Computed values

With DFT-r2SCAN, we obtain for tetragonal TcK2FCl5 in I4mm an E_f of -1.66 eV per atom. Calculations on UAu2Ge2 in I4/mmm with DFT (LDA) (remark: not the ground state; doubtful: it includes the strain energy of another functional's geometry) yield an E_f of -0.04 eV per atom. With DFT-HSE06, we obtain for Ti5Rh4Al in P4/mmm an E_f of -0.76 eV per atom. Calculations on Bi2PS2 in C2/m with DFT-r2SCAN yield an E_f of -0.25 eV per atom. Calculations on HfTiNi2Si2 in Amm2 with SCAN (remark: doubtful: it includes the strain energy of another functional's geometry) yield an E_f of -0.32 eV per atom. Calculations on NbPt3 in Pm-3m with PBEsol+D3(BJ) yield an E_f of -0.54 eV per atom. Calculations on orthorhombic B3AlN3As in Pmm2 with DFT-HSE06 (remark: doubtful: it includes the strain energy of another functional's geometry) yield an E_f of -0.66 eV per atom. Calculations on tetragonal PdMn2Nb3 in P4/mmm with MACE-MPA-0 (machine-learned potential) yield an E_f of -0.17 eV per atom. Calculations on trigonal SbNi8CuSn2 in P3m1 with r2SCAN+rVV10 yield an E_f of -0.08 eV per atom. Calculations on rhombohedral Ir2Sc4Cd in R-3m with MACE-MPA-0 (machine-learned potential) yield an E_f of -0.68 eV per atom. Calculations on trigonal Co2IrLu3 in P-3m1 with SevenNet-0 (machine-learned potential) yield an E_f of -0.53 eV per atom. With DFT-r2SCAN, we obtain for triclinic Ru3AgNi2Pt2 in P1 an E_f of 0.21 eV per atom. With AM05, we obtain for rhombohedral Al2Ti5C3 in R-3m (remark: doubtful: it includes the strain energy of another functional's geometry) an E_f of -0.80 eV per atom. With HSE06+D3(BJ), we obtain for trigonal Sn3S5Se in P3m1 (remark: doubtful: it includes the strain energy of another functional's geometry) an E_f of -0.25 eV per atom. Calculations on tetragonal AlGaIn2As4 in I-42m with TM (remark: doubtful: it includes the strain energy of another functional's geometry) yield an E_f of -0.25 eV per atom. With rVV10, we obtain for hexagonal PtCo4Fe in P6/mmm an E_f of 0.00 eV per atom. Calculations on hexagonal GaFe2C in P-6m2 with DFT-r2SCAN yield an E_f of 0.10 eV per atom. With SCAN+rVV10, we obtain for Pd2Sn3Pb in Pn-3m (remark: doubtful: it includes the strain energy of another functional's geometry) an E_f of -0.32 eV per atom. Calculations on orthorhombic InPd2RuMg3Ge2 in Amm2 with rev-vdW-DF2 (remark: doubtful: it includes the strain energy of another functional's geometry) yield an E_f of -0.42 eV per atom. Calculations on monoclinic SrS4 in C2/c with SevenNet-l3i5 (machine-learned potential) yield an E_f of -0.64 eV per atom. With DFT-PBEsol, we obtain for rhombohedral Al4RuCoRh2 in R-3m an E_f of -0.88 eV per atom. With SevenNet-0 (machine-learned potential), we obtain for hexagonal BiAuCa in P63/mmc an E_f of -0.66 eV per atom. Calculations on SrHOBr in P63mc with DFT-HSE06 (remark: doubtful: it includes the strain energy of another functional's geometry) yield an E_f of -2.15 eV per atom. Calculations on Ni3Au2CuSn2 in Pm with DFT-r2SCAN yield an E_f of 0.03 eV per atom.